RbOsHBr₆ (P1) | r2SCAN+rVV10 | magnitude of CQ(H) 0.036 MHz | highest H NQR frequency 0.029 MHz
intermetallic SrLaMgIn (P4mm) | r²SCAN | magnitude of CQ(La) 22.1 MHz | highest La NQR frequency 4.73 MHz | electric field gradient Vzz at Mg 0.86 ×10²¹ V/m² | EFG asymmetry parameter η at the Mg site 0.00 | magnitude of CQ(Mg) 4.15 MHz | highest Mg NQR frequency 1.25 MHz
Sr₂NiCuSb₂ (strontium nickel copper antimonide) (P-6m2) | r2SCAN+rVV10 | magnitude of CQ(Ni) 4.18 MHz | highest Ni NQR frequency 2.09 MHz | electric field gradient Vzz at Cu 7.31 ×10²¹ V/m² | EFG asymmetry parameter η at the Cu site 0.00 | magnitude of CQ(Cu) 38.9 MHz | highest Cu NQR frequency 19.5 MHz
Y2CuGaGe2 (Pmm2) | r²SCAN | magnitude of CQ(Ga) 8.61 MHz | highest Ga NQR frequency 4.37 MHz
BiScMoO₆ (bismuth scandium molybdenum oxide) (P-31c) | r²SCAN | magnitude of CQ(Sc) 7.76 MHz | highest Sc NQR frequency 1.66 MHz | electric field gradient Vzz at Mo 2.17 ×10²¹ V/m² | EFG asymmetry parameter η at the Mo site 0.00 | magnitude of CQ(Mo) 1.15 MHz | highest Mo NQR frequency 0.346 MHz
CsRb2AgS2 (Pnnm) | r2SCAN+rVV10 | magnitude of CQ(S) 12.3 MHz | highest S NQR frequency 6.16 MHz
NaInCl₂F₂ (P2/c) | r²SCAN | magnitude of CQ(In) 66.8 MHz | highest In NQR frequency 10.3 MHz | electric field gradient Vzz at Cl -11.7 ×10²¹ V/m² | EFG asymmetry parameter η at the Cl site 0.54 | magnitude of CQ(Cl) 23.1 MHz | highest Cl NQR frequency 12.1 MHz
intermetallic La₂CuZn₄Ga₃ (P-4m2) | r²SCAN | magnitude of CQ(Cu) 1.95 MHz | highest Cu NQR frequency 0.973 MHz
Ca₃Ag₃Sb₂As (P-62m) | r²SCAN | magnitude of CQ(As) 109 MHz | highest As NQR frequency 54.7 MHz
intermetallic Sc₄NiCu₂Ag (R-3m) | r²SCAN | magnitude of CQ(Cu) 0.897 MHz | highest Cu NQR frequency 0.448 MHz | electric field gradient Vzz at Ag -2.31 ×10²¹ V/m² | EFG asymmetry parameter η at the Ag site 0.00
KEu(NH₂)₃ (P2₁/c) | r²SCAN | magnitude of CQ(Eu) 294 MHz | highest Eu NQR frequency 80.8 MHz
La4ZnGaN (Cmcm) | r²SCAN | magnitude of CQ(Ga) 16.6 MHz | highest Ga NQR frequency 8.31 MHz | electric field gradient Vzz at N 1.49 ×10²¹ V/m² | EFG asymmetry parameter η at the N site 0.00 | magnitude of CQ(N) 0.738 MHz | highest N NQR frequency 0.554 MHz
ScRhPdGa (I-4m2) | r²SCAN | magnitude of CQ(Ga) 4.58 MHz | highest Ga NQR frequency 2.29 MHz
CaPtO₃ (calcium platinum oxide) (P6₃22) | r²SCAN | magnitude of CQ(O) 8.73 MHz | highest O NQR frequency 2.60 MHz
NiRuAl2 (P4/mmm) | r²SCAN | magnitude of CQ(Ru) 36.2 MHz | highest Ru NQR frequency 10.9 MHz | electric field gradient Vzz at Al 0.27 ×10²¹ V/m² | EFG asymmetry parameter η at the Al site 0.00 | magnitude of CQ(Al) 0.960 MHz | highest Al NQR frequency 0.288 MHz
MnRh₄Ge₂ (manganese rhodium germanide) (R-3m) | r²SCAN | magnitude of CQ(Ge) 4.58 MHz | highest Ge NQR frequency 0.764 MHz